{"compound": "AuAg3", "space_group": "Cmcm", "system": "(001) surface, 7.1 Å film", "method": "r2SCAN meta-GGA", "mean nearest-neighbor separation [Å]": 2.887, "separation of the film's two opposite outermost atomic planes [Å]": 4.851, "shortest nearest-neighbor distance [Å]": 2.872}
{"compound": "Pt4S4Se3Te", "space_group": "P3m1", "system": "neutral S vacancy (site 4 of 4), 36-atom cell, from the pure elements", "method": "rVV10", "E_f [eV]": 1.83}
{"compound": "Pb2Sn2Se3Te", "space_group": "Amm2", "method": "rMGGAC", "directional harmonic mean hole mass ⟨1/mh*⟩⁻¹ [m_0]": 0.115}
{"compound": "Cu8Sb", "space_group": "#139", "system": "(100) slab, 7.8 Å thick film", "method": "DFT (PBEsol)", "density of states within about 0.2 eV of the Fermi energy [states/eV per atom]": 0.202}